monoclinic HfO2, S_{O}-V_{Hf} complex by HSE06 (remark: S_O–v_Hf can rearrange into a lower defect; shallow levels aren't counted) -> lowest stable charge -4 e